{"formula": "gaseous ClCO⁺", "case": "singlet, cation of: chloroformyl radical", "xc": "ωB97X-D3(BJ)", "C-O distance [Å]": 1.118, "C-Cl distance [Å]": 1.566, "Cl-C-O angle [degrees]": 180}
{"formula": "Ir", "sg": "Fm-3m, cubic", "case": "interstitial-substitutional C-O pair, with O replacing Ir and displaced from the ideal lattice site,, supercell size: 108 sites", "xc": "r²SCAN", "C-O distance (in the most stable configuration found) [Å]": 1.30}